First-principles data

β-Si3N4(10-10) with 4.5 NH2 and 4.5 NH per nm², loss peak (mostly the bend of NH bonded to two Si) in the infrared difference spectrum (after less before, reacting groups only, field normal to the surface, 20 cm-1 line width) of the step N-H* + HfCl4 → N-HfCl3* + HCl, 1.3 nm² cell by r²SCAN+rVV10 (remark: not checked against measurements; the product may have lower forms) -> infrared intensity lost (per cell, as that of one line of the same height) 1.6 km/mol
hydroxylated α-cristobalite SiO2(101) (single silanols, 4.9 OH/nm²), loss peak (mostly the symmetric C-H stretch of CH3 bonded to Si) in the infrared difference spectrum (after less before, reacting groups only, field normal to the surface, 20 cm-1 line width) of the step O-SiMe3* + Si2Cl6 → O-Si(SiCl3)Cl2* + SiMe3Cl (earlier: SiMe3(NMe2) binds at O-H and loses NMe2 as HNMe2; SiCl3 = trichlorosilyl), 1.6 nm² surface cell by r²SCAN+rVV10 (remark: not checked against measurements; the product may have lower forms) -> infrared intensity lost (per cell, as that of one line of the same height) 2.1 km/mol
hydroxylated (001) surface of monoclinic HfO2 with 7.6 bridging OH groups per nm², loss peak (mostly the O-H stretch of weakly hydrogen-bonded OH bonded to two Hf) in the infrared difference spectrum (after less before, reacting groups only, field normal to the surface, 20 cm-1 line width) of the step O-H* + O-MoO2Cl* → (O)2MoO2* + HCl (earlier: MoO2Cl2 binds at O-H and loses Cl as HCl), 1.1 nm² surface cell by r²SCAN+rVV10 (remark: not checked against measurements; the product may have lower forms) -> infrared intensity lost (per cell, as that of one line of the same height) 36 km/mol
amorphous InGaZnO4 with no adsorbates, loss peak (mostly the symmetric C-H stretch of CH3 bonded to Al; the lower in wavenumber of 2 such) in the infrared difference spectrum (after less before, reacting groups only, field normal to the surface, 20 cm-1 line width) of the step AlMe2* → AlMe* + Me* (earlier: AlMe3 monomer dissociates at its bond to Me), 1.2 nm² surface cell by r²SCAN+rVV10 (remark: not checked against measurements; one small patch, and a learned potential made the glass; the product may have lower forms) -> infrared intensity lost (per cell, as that of one line of the same height) 4.4 km/mol